First-principles data

Ge2SiC (R3m), (11-20) surface, 5.3 Å film by PET-OMAD-S (machine-learned potential) -> surface energy 0.92 J/m²
YNbO4 (No. 13), (001) slab, 7.9 Å slab by DFT-r2SCAN -> surface energy 1.04 J/m²
β-tin-type InSb, (100) slab, 5.8 Å slab by PET-MAD-S 1.6 (machine-learned potential) -> surface energy 0.25 J/m²
VMoN2 (No. 187), (11-20) slab, 5.6 Å slab by DFT (LDA) (remark: doubtful: it includes the strain energy of another functional's geometry) -> surface energy 3.16 J/m²
monoclinic InGaO3, (001) slab, 5.9 Å slab by PET-OMat-S (machine-learned potential) -> surface energy 1.07 J/m²
hexagonal ZnTe (No. 186), (11-20) slab, 8.7 Å slab by MACE-MPA-0+D3(BJ) (machine-learned potential) -> surface energy 0.36 J/m² [observed: ZnTe (F-43m): surface energy 0.56 J/m² ((110) face, fracture energy, fracture experiments)]
TaAs2 (C2/m), (100) surface, 4.1 Å film by DFT-r2SCAN -> surface energy 1.13 J/m²
B1 LiBr, (001) slab, 13.5 Å slab by DFT-PBEsol -> surface energy 0.15 J/m²